DFT results

When monoclinic C$_{12}$H$_9$Cl$_2$CuN$_3$S (Cc) is calculated with HSE06 hybrid DFT, the maximum magnitude of the atomic-sphere moment μ(Cu) is 0.68 μB.
When monoclinic Ti$_4$Nb$_2$Ge$_3$N$_3$ (C2/c) is calculated with r2SCAN meta-GGA, the ρλ product along the least favorable axis is 27.6 ×10⁻¹⁶ Ω m².
We ran r2SCAN+U on monoclinic ZnNiF$_4$ (C2/c) and found that its energy above the convex hull is 61 meV/atom and its calculated density is 5.03 g cm⁻³.
We ran r2SCAN meta-GGA on Sr2Ag5Zn5 (Pmmm) and found that its average partial charge on strontium by Bader partitioning is 1.38 e, its average partial charge on silver by Bader partitioning is -0.49 e and its average partial charge on zinc by Bader partitioning is -0.07 e.